When the neutral hydrogen interstitial (Hᵢ) in InAs in No. 136 (In-rich environment, 32 atoms per supercell) is calculated with DFT-HSE06 (remark: doubtful: it includes the strain energy of another functional's geometry), the ΔEf is 1.61 eV.

When a neutral Li interstitial in Mn3TeO8 in P2 (24-atom cell) is calculated with DFT-r2SCAN, the near-Fermi-level density of states (DOS, window half-width ≈ 0.4 eV) is 0.180 states/eV per atom, the spin polarisation in the vicinity of the Fermi level is 98.46 %, the total magnetic moment per cell is 23 Bohr magnetons and the largest single-site spin moment (m_max) is 3.474 Bohr magnetons.

When a neutral potassium-on-cesium antisite (K_{Cs}) in CsKO in No. 12 (supercell size: 36 atoms, reference: pure elements) is calculated with DFT (LDA) (remark: doubtful: it includes the strain energy of another functional's geometry), the ΔEf is -0.01 eV.

When a neutral Te-on-Sn antisite in SnGeSeTe in R3m (28-atom cell) is calculated with DFT-r2SCAN, the mean outward NN displacement Δr around the defect is 0.242 angstrom and the largest host-atom relaxation distance is 0.243 angstrom.

When SrNiSi in No. 129 is calculated with DFT-HSE06, the near-Fermi-level density of states (DOS, window half-width ≈ 0.4 eV) is 0.512 states/eV per atom.

When the NbW₈ (100) surface in No. 139 (19.0 Å slab) is calculated with r²SCAN+SOC (remark: doubtful: it includes the strain energy of another functional's geometry), the surface formation energy is 4.36 J/m².

When Ge₅S₂Se₂Te in No. 160 is calculated with PET-OMat-S (machine-learned potential), the bulk modulus B is 34 GPa.

When the (010) surface of Hf4TiC2N3 in Immm (9.0 Å film) is calculated with DFT-PBEsol, the near-Fermi-level density of states (DOS, window half-width ≈ 0.2 eV) is 0.239 states/eV per atom.

When the Zr₄NiGa (100) surface in No. 97 (13.3 Å slab) is calculated with DFT (LDA), the near-Fermi-level density of states (DOS, window half-width ≈ 0.2 eV) is 1.265 states/eV per atom.

We ran r²SCAN+rVV10 on PbCdI4 in C2/m (remark: doubtful: it includes the strain energy of another functional's geometry) and found that its ΔEf is -0.96 eV per atom.

When the MgBe₂Se₃ (010) surface in No. 9 (5.8 Å slab) is calculated with DFT-r2SCAN, the electron affinity χ is 2.96 eV.

When gold on the platinum site (Au_{Pt}) in HfIrPtNi in No. 47 (1 out of 8) is calculated with DFT-PBEsol, the substitution energy E_sub is 0.78 eV.

We ran DFT-PBEsol on Ti₃FeCoIr in No. 139 and found that its near-Fermi-level density of states (DOS, window half-width ≈ 0.4 eV) is 0.794 states/eV per atom, its spin polarisation in the vicinity of the Fermi level is 25.31 %, its largest single-site spin moment (m_max) is 1.120 Bohr magnetons and its energy of mixing ΔE_mix (reference states: Ti₃FeIr₂ and Ti₃FeCo₂, both in space group P4/mmm) is -16.01 meV/atom.

We ran DFT-PBEsol on a (110) film of TaMn (about 13 Å thick, with Co for the outermost Mn) and found that its ⟨dNN⟩ is 2.557 angstrom, its thickness between the outermost atoms is 10.72 angstrom and its nearest-neighbour distance from a substitution site to the rest of the slab is 2.472 angstrom.

When ZrPd₂Cu in No. 139 is calculated with DFT-PBEsol, the near-Fermi-level density of states (DOS, window half-width ≈ 0.2 eV) is 0.384 states/eV per atom, the Fermi velocity averaged over the Fermi surface is 5.223 10⁵ m/s, the isotropic shear modulus μ (Hill approximation) is 68.29 GPa, the Hill Young's modulus EH is 181.8 GPa, the elastic tensor component C11 is 229.3 GPa and the elastic tensor component C12 is 161.3 GPa.

When Co₂GaAl in No. 225 is calculated with DFT-PBEsol, the mean atomic volume is 11.3 A^3/atom.

We ran DFT-r2SCAN on LaIr₂Al₂ in No. 129 and found that its lattice parameter a is 4.296 angstrom, its cell parameter along the c axis is 10.24 angstrom, its crystallographic density Dx is 10.15 g/cc, its ⟨dNN⟩ is 2.655 angstrom and its shortest nearest-neighbor distance is 2.469 angstrom.

We ran DFT-PBEsol on the RbCuO₂ (100) surface in No. 15 (6.4 Å slab) and found that its calculated Eg is 0.93 eV.

When a sheet of VSn3S3Se5 in Pm (2 layers) is calculated with r²SCAN+D3(BJ), the near-Fermi-level density of states (DOS, window half-width ≈ 0.2 eV) is 0.189 states/eV per atom, the spin polarisation in the vicinity of the Fermi level is 85.26 % and the largest single-site spin moment (m_max) is 1.291 Bohr magnetons.

We ran DFT-r2SCAN on Co₂Ni in No. 141 and found that its calculated Eg is 0.00 eV.

When the neutral hydrogen interstitial (Hᵢ) in SrAu₁₁Cu in No. 2 (26 atoms per supercell) is calculated with DFT-HSE06, the near-Fermi-level density of states (DOS, window half-width ≈ 0.4 eV) is 0.215 states/eV per atom.

We ran DFT-r2SCAN on zinc on the copper site (Zn_{Cu}) (site 2 of 3) in Ag₃Cu₃P₂S₈ in No. 1 (1 out of 6) and found that its substitution energy E_sub is 0.36 eV.

We ran N12 on a 2D sheet of Pt₄S₂Se₃Te₃ in No. 8 (layer number N = 1) (remark: doubtful) and found that its IP is 3.97 eV.

We ran PET-OMat-S (machine-learned potential) on Fe₁₁CoB₄ in No. 6 and found that its bulk modulus B is 184 GPa.